Calculated properties

crystal & system & theory & remark & result \\
\hline
α-cristobalite SiO2(101) with 4.9 single silanols per nm² & reaction O-AlMe(OiPr)* + H2O → O-AlMe(OH)* + iPrOH (co-reactant's ligand exchange; following O-H* + AlMe2(OiPr) → O-AlMe(OiPr)* + CH4; the grafted Al is bonded to one O and one OH of the surface), 1.63 nm² cell & r²SCAN+rVV10 & charges from the smooth valence density & QTAIM charge on the reacting Al atom at the transition state 2.42 e \\
bare AlN(10-10) & etch step CH2F2(g) → CH2 (on 1 N) + 2 F (each on 1 Al), with the surface's Al-N formed, and Al-N parted (CH2F2 breaking its C-F bond), 0.93 nm² cell & r²SCAN+rVV10 & crowded by its periodic images; charges from the smooth valence density & q$_{Bader}$(reacting Al) at the TS 2.43 e; q$_{Bader}$(reacting N) at the TS -2.20 e; q$_{Bader}$(reacting C) at the TS 0.73 e; q$_{Bader}$(reacting F) at the TS -0.78 e \\